First-principles data

With r2SCAN+U, we obtain for TiV2O4 in Fd-3m a ΔEf of -2.69 eV/atom.
With HSE06, we obtain for Sb2O2Se in I4/mmm a calculated band gap of 0.53 eV.
With r2SCAN+rVV10, we obtain for the (001) surface of calcium molybdenum oxide Ca3MoO6 in P2_1/c (remark: from the mean of two faces 0.9 eV apart; about 0.9 eV less on a face of like energy) an ionisation energy I at the semilocal level of 5.77 eV and a depth of the conduction band minimum below the vacuum level in semilocal DFT of 2.99 eV.
With r2SCAN, we obtain for the (101) surface of Be7Mg8GeTe16 in I-4 (remark: may be polar) a surface energy per unit area of 0.42 J/m2.
With r2SCAN+U, we obtain for the manganese titanium fluoride MnTi7F24 in P-1 (remark: the magnetic order is undecided) a net spin moment of 0.34 μ_B/atom.
Calculations on the scandium zirconium nitride ScZrN2 in P4/mmm with r2SCAN yield a ρ(300 K) for 8 nm × 8 nm wire from r2SCAN of 19.8 uOhm cm.
With r2SCAN, we obtain for Be2Nd2SiO7 in P-42_1m an ion-clamped dielectric constant (r²SCAN) of 3.49.
With r2SCAN, we obtain for InCdAgPo3 in Cm a ΔEf of -0.25 eV/atom.
Calculations on Mg4Te3S in Pmm2 with r2SCAN+rVV10 yield a K0 of 43 GPa.
Calculations on the barium hafnium tantalum oxide Ba3HfTa4O15 in P4/mbm with HSE06 yield a calculated minimum direct energy gap of 3.82 eV and a calculated E_gap with SO coupling of 3.79 eV.
Calculations on the (001) surface of AgNi(CN)4 in Cmcm with the study of adsorption in HSE06 (starting from r2SCAN+rVV10's structures) yield an E_ads of CO (HSE06) of -0.07 eV.
With r2SCANh, we obtain for ZrAl7InLa7O24 in Cm a volume of 11.2 A^3/atom.
With r2SCAN, we obtain for the (110) surface of Ca4ZnIn3 in P4/mmm an Ead (intact H2, r2SCAN) of -0.06 eV.
Calculations on the neutral point defect V(Te) in lanthanum bismuth telluride LaBi3Te6 in R3m with r2SCAN+rVV10 yield a total magnetic moment change ΔM upon vacancy formation of 0.00 μ_B.
Calculations on Be16Te7SeS8 in I-4 with r2SCANh yield a ΔEf of -0.83 eV/atom.
Calculations on C15 Al2Sc with PBEsol yield a G of 75 GPa and a modulus of elasticity of 177 GPa.